DFT results

Formula & System & Method & Nearest-neighbour distance d$_{NN}$ of Cr (neighbour: Sb), charge +1 [angstrom] & Cr displacement from the ideal lattice site, charge state +1 [angstrom] & Nearest-neighbour distance d$_{NN}$ of Cr (neighbour: Sb), charge 0 [angstrom] & Cr displacement from the ideal lattice site, charge state 0 [angstrom] & Nearest-neighbour distance d$_{NN}$ of Cr (neighbour: Sb), charge -1 [angstrom] & Cr displacement from the ideal lattice site, charge state -1 [angstrom] \\
\hline
zinc-blende aluminum antimonide & substitutional chromium impurity at the aluminum site & r2SCAN+rVV10 & 2.66 & 0.12 & 2.65 & 0.05 & 2.67 & 0.01 \\